We ran r2SCAN meta-GGA on the 13 O atoms (those within 4 Å of the defect) at interstitial H (charge -1; as H on metal; nearest metals Zn at 1.6 Å, Zn at 2.0 Å, Zn at 3.2 Å, Ga at 3.2 Å and Zn at 3.5 Å) in gallium zinc oxide (amorphous, 1 Ga per 1 Zn) (remark: not checked against measurements; a learned potential made the glass; usually not the lowest form at this charge; without the cell's charged background, about 0.2 eV higher per unit of positive charge) and found that its site-averaged initial-state O 1s CLBE shift relative to the same sites without the defect is -0.09 eV.
We ran r²SCAN+rVV10 on the band of the rock of CH3 bonded to Si (mixed with the antisymmetric Si-C stretch of CH3 bonded to Si; the 3rd highest in wavenumber of 3 such; 3 modes per cell) at the reacting site after the step SiMe3(NMe2) → SiMe3* + NMe2* on Ru(0001) with a (2×2) O adlayer at quarter-monolayer coverage in hcp hollows (computational cell 1.0 nm² in area) (remark: such values missed their lab check in r2SCAN+rVV10; the product may have lower forms) and found that its mean harmonic wavenumber weighted by IR intensity is 680 cm-1 and its vibrational wavenumber in the harmonic approximation with hydrogen exchanged for deuterium is 532 cm-1.
When the reaction AlCl3* → AlCl2* + Cl* on Al-terminated γ-TiAl(110) precovered with 8.8 CH3 per nm² (slab area 1.37 × 10⁻¹⁴ cm² per cell) is calculated with RPBE//rev-vdW-DF2 (remark: the layer has a lower arrangement that the search missed; the surface itself rearranges; counts from the reactant's rearranged layer; the search may have missed a lower arrangement of the layer; may include a further rebuilding of the surface; the layer is metastable; any barrier to entering the layer is left out; no saddle, and the path may rise further), the highest energy on the proposed pathway, relative to the vapor-phase reactant is 0.94 eV.
We ran HSE06 hybrid DFT on Mo<sub>Mg</sub> in ordered Mg<sub>0.75</sub>Cd<sub>0.25</sub>Te [#215] (alloy with an ordered atomic arrangement) and found that its closest molybdenum–tellurium distance, charge state +2 is 2.64 angstrom, its off-center distance of the Mo dopant, charge state +2 is 0.01 angstrom, its closest molybdenum–tellurium distance, charge state +1 is 2.69 angstrom, its off-center distance of the Mo dopant, charge state +1 is 0.12 angstrom, its closest molybdenum–tellurium distance, charge state 0 is 2.78 angstrom and its off-center distance of the Mo dopant, charge state 0 is 0.08 angstrom.